Calculated properties

[GGA-PBEsol] Cs2RbTaS2Se2 (Fmm2): bulk modulus = 16 GPa
[SevenNet-l3i5 (machine-learned potential)] intermetallic NiAu₂CuSn₂ (Immm): bulk modulus = 94 GPa